DFT results

With r2SCAN meta-GGA, we obtain for CaRh2In9 (space group P6/mmm) a permittivity at 633 nm (ε1) of -9.2 and a permittivity at 633 nm (ε2) of 32.